First-principles data

## K$_4$ZnBi$_2$ intermetallic in C222$_1$, orthorhombic
a fit to the RPA's screening (on r2SCAN's bands) results
screening wave vector: 1.01 Å⁻¹